* bare Rh(111) slab, surface Rh atom (bonded to 9 Rh, and to Cl and W of the adsorbate; 0.1 Å above the adsorbate-free surface's top heavy atom; one of 2 alike) beside the adsorbed product of the step WCl5 → WCl4* + Cl*, coverage 1.01 per nm²: r²SCAN+rVV10 (remark: the product may have lower forms) d_min(Rh–Rh) 2.65 Å, largest bond length d(Rh–Rh) 2.79 Å, r(Rh_surf–Cl_ads) 2.44 Å, r(Rh_surf–W_ads) 2.70 Å